Simulation summary

According to r²SCAN-L, trigonal Hf2CoPdGe2 in P3m1, No. 156 has a formation energy of -0.61 eV atom⁻¹.